Simulation summary

At the r²SCAN+D3(BJ) level, InAlSbAs (No. 156) shows an elastic modulus C44 of 23.67 GPa, a Hill-averaged Poisson ratio of 0.282, an isotropic aggregate V_P of 4.468 km s⁻¹, a polycrystalline transverse sound velocity of 2.463 km s⁻¹ and a Θ_D (elastic) of 267.6 K. At the MACE-MPA-0 (machine-learned potential) level, TiCrAlC (No. 164) shows an elastic modulus C44 of 118.1 GPa, a Hill-averaged Poisson ratio of 0.243, an isotropic aggregate V_P of 8.505 km s⁻¹, a polycrystalline transverse sound velocity of 4.953 km s⁻¹ and a Θ_D (elastic) of 706.0 K.